Calculated properties

Ga$_{4}$Si$_{3}$P$_{3}$N$_{13}$ in P$\bar{4}$3n, No. 218 by r2SCAN → E$_{form}$ -0.78 eV atom⁻¹